Q: What does WC give for ZrPdTe4 (space group C2/m) (remark: doubtful: it includes the strain energy of another functional's geometry)?
A: The energy relative to the composition-weighted average of PdTe2 and ZrTe2 in their P-3m1 forms is 104.4 meV atom⁻¹.